First-principles data

## methylated a-SiO2 (SiOCH model) with 2.8 Si-CH3 and 1.4 OH per nm², reaction [C4H9O3P]H* + Ru(EtCp)2 → [C4H9O3P]Ru(EtCp)* + EtCpH (Ru(EtCp)2 = bis(ethylcyclopentadienyl)ruthenium) at a full inhibitor layer of butylphosphonic acid (bound by BuPO3H2 + OH* → PC4H10O3* + H2O; 0.7 per nm²), 1.45 nm² cell
r2SCAN+rVV10 results
remark: one patch of a glass that a learned potential made; the slab may have a lower form
partial charge of the reacting H atom at the transition state from Bader analysis: 0.49 e
partial charge of the reacting Ru atom at the transition state from Bader analysis: 0.79 e
partial charge of the reacting C atom at the transition state from Bader analysis: -0.19 e

## clean copper (111) surface, reaction tBuCOOH → O2CtBu* + H* (by O-H scission; tBuCOOH = pivalic acid), 0.88 nm² cell
r2SCAN+rVV10 results
partial charge of the reacting H atom at the transition state from Bader analysis: 0.09 e

## hydroxylated monoclinic HfO2(-111), with 2.3 terminal OH and 2.3 bridging OH per nm², reaction O-H* + AlMe2(OiPr) → O-AlMe(OiPr)* + CH4 (first ligand exchange), 1.31 nm² cell
r2SCAN+rVV10 results
remark: charges from the smooth valence density
Bader charge QB (reacting H, TS): 0.53 e
Bader charge QB (reacting Al, TS): 2.42 e
Bader charge QB (reacting C, TS): -0.62 e

## TiN(111) slab with NH groups filling all the positions that would continue the N sublattice, reaction N-H* + SiMe3(NMe2) → N-SiMe3* + HNMe2 (SiMe3(NMe2) = (dimethylamino)trimethylsilane), 0.93 nm² cell
r2SCAN+rVV10 results
partial charge of the reacting H atom at the transition state from Bader analysis: 0.47 e
partial charge of the reacting Si atom at the transition state from Bader analysis: 2.84 e

## β-Si3N4(0001) with 6.0 Si-H and 6.0 NH per nm², reaction Si-H* + SiMe3(NMe2) → Si-NMe2* + SiHMe3 (SiMe3(NMe2) = (dimethylamino)trimethylsilane), 1.50 nm² cell
r2SCAN+rVV10 results
partial charge of the reacting H atom at the transition state from Bader analysis: -0.69 e
partial charge of the reacting N atom at the transition state from Bader analysis: -1.49 e

## OH-terminated a-WO3 (4.1 OH/nm²) as a model for tungsten native oxide, reaction C2H5O* → C2H4 + O* + H* at a full inhibitor layer of ethanol (bound by EtOH + OH* → C2H5O* + H2O; 3.4 per nm²), 1.46 nm² cell
r2SCAN+rVV10 results
remark: may be too low, as electrons probably enter the slab's coarsely sampled conduction band; one patch of a glass that a learned potential made
partial charge of the reacting H atom at the transition state from Bader analysis: 0.41 e

## H-covered (0001) surface of GaN, reaction GaH(g) + H* → GaH2* (insertion in a surface bond) at a surface Ga atom, H on three top atoms in four, 1.05 nm² cell
r2SCAN+rVV10 results
QTAIM (Bader) charge of the reacting H atom at the transition state: -0.31 e

## Cu2O(100) with 5.6 bridging OH/nm² (model of native copper oxide), reaction O-H* + Hf(NO3)4 → O-Hf(NO3)3* + HNO3, 1.43 nm² cell
r2SCAN+rVV10 results
partial charge of the reacting H atom at the transition state from Bader analysis: 0.64 e
partial charge of the reacting Hf atom at the transition state from Bader analysis: 2.69 e

## OH-terminated amorphous Al2O3 (7.2 OH nm⁻²), reaction C4H7O2* + H* → nPrCOOH at a full inhibitor layer of butanoic acid (bound by nPrCOOH + OH* → C4H7O2* + H2O; 4.5 per nm²), 1.11 nm² cell
r2SCAN+rVV10 results
remark: one patch of a glass that a learned potential made; the slab has a lower form
partial charge of the reacting H atom at the transition state from Bader analysis: 0.69 e

## hydroxylated monoclinic ZrO2(-111) with 4.5 bridging OH nm⁻², reaction C4H10O3P* + H2O → BuPO3H2 + OH* at a full inhibitor layer of butylphosphonic acid (bound by BuPO3H2 + OH* → PC4H10O3* + H2O; 4.5 per nm²), 1.33 nm² cell
r2SCAN+rVV10 results
remark: the reference surface relaxed to a lower form
partial charge of the reacting H atom at the transition state from Bader analysis: 0.64 e

## hydroxylated ZnO (wurtzite) (0001), 5.6 bridging OH/nm^2, reaction O-H* + Sn(OMe)4 → O-Sn(OMe)3* + MeOH (first ligand exchange), 1.08 nm² cell
r2SCAN+rVV10 results
remark: the polar slab has an unscreened field
QTAIM (Bader) charge of the reacting H atom at the transition state: 0.61 e
QTAIM (Bader) charge of the reacting Sn atom at the transition state: 2.56 e

## pristine Rh(111) surface, reaction C5H5* → C5H4* + H* (ligand's decomposition on a metal; following CpH → C5H5* + H), 0.99 nm² cell
r2SCAN+rVV10 results
remark: r2SCAN+rVV10's magnetism here may be an artefact
QTAIM (Bader) charge of the reacting H atom at the transition state: 0.01 e

## hydroxylated β-Ga2O3(010) surface (5.8 terminal OH nm⁻², 5.8 bridging OH nm⁻²), reaction O-H* + SnMe4 → O-SnMe3* + CH4 (first ligand exchange), 1.37 nm² cell
r2SCAN+rVV10 results
QTAIM (Bader) charge of the reacting H atom at the transition state: 0.52 e
QTAIM (Bader) charge of the reacting Sn atom at the transition state: 1.79 e
QTAIM (Bader) charge of the reacting C atom at the transition state: -0.44 e

## OH-terminated amorphous Ta2O5 (4.7 OH nm⁻²), reaction C5H7O2* + H* → Hacac at a full inhibitor layer of acetylacetone (enol) (bound by Hacac + OH* → C5H7O2* + H2O; 3.1 per nm²), 1.27 nm² cell
r2SCAN+rVV10 results
remark: one patch of a glass that a learned potential made; other bonds change too; the slab has a lower form
partial charge of the reacting H atom at the transition state from Bader analysis: 0.64 e

## SiC (4H polytype, (0001) surface, one OH bound to each top Si), reaction O-H* + MoO2Cl2 → O-MoOCl2(OH)*, 0.98 nm² cell
r2SCAN+rVV10 results
remark: an unconfirmed saddle; on the hexagonally stacked one of this polytype's two terraces
partial charge of the reacting H atom at the transition state from Bader analysis: 0.66 e
partial charge of the reacting Mo atom at the transition state from Bader analysis: 2.54 e

## otherwise H-covered GaN(0001), with one Al atom in the nearest like top site that isn't bonded to the site, reaction CH3* + H* → CH4(g) (recombinative desorption) at two neighbouring top atoms (Ga-CH3 and Ga-H), H on three top atoms in four, 1.05 nm² cell
r2SCAN+rVV10 results
QTAIM (Bader) charge of the reacting H atom at the transition state: 0.08 e
QTAIM (Bader) charge of the reacting C atom at the transition state: -0.43 e